Computed values

TiMoAl<sub>4</sub> (I-4m2), W<sub>Mo</sub> center, 1 in 4 by r²SCAN → unit-cell edge length a 3.907 Å, unit-cell parameter c 24.02 Å, avg. dopant–NN distance (12 neighbors) 2.788 Å, relative change in volume per atom -0.045 %